DFT results

Within HSE06 hybrid DFT, interstitial vanadium (V, which isn't a vacancy) in zinc-blende SiGe [F-43m] (an ordered alloy, charge +2, spin 3/2, about Td symmetry, nucleus: Si with 4 Ge at 2.39 to 2.40 Å, 4.62 Å from the atom with the most spin, mean of 12 alike) (remark: the isotropic part lacks core polarization) is found to have a weakest principal silicon-29 hyperfine coupling of 0.33 MHz, an intermediate-magnitude principal value of the ²⁹Si hyperfine tensor of 0.49 MHz and a largest-magnitude principal component of A(²⁹Si) of 0.90 MHz.